α-As2Se3, Ar_i, at the chemical-potential limit giving the lowest formation energy, Δμ(Ar) = 0 eV (elemental reference) by r2SCAN+rVV10 with HSE06 band edges (remark: a lower state may be missing; the guest may have taken a host atom's site; not converged with the cell's size; not checked against measurements) → formation energy at the VBM for charge state +2 1.11 eV
Zn4SeS3 (P-43m), W_i, ordered compound, μ_i set to the pure elements by DFT-HSE06 (remark: a lower state may be missing; a hybrid suits this metal reservoir poorly; not checked against measurements) → formation energy at the VBM for charge state -1 9.54 eV